Computed values

* ordered In0.5Ga0.5SbP2 (Amm2): WC E_f 0.01 eV atom⁻¹
* Ta5VSn6 (C2/m): WC (remark: doubtful: it includes the strain energy of another functional's geometry) E_f 0.06 eV atom⁻¹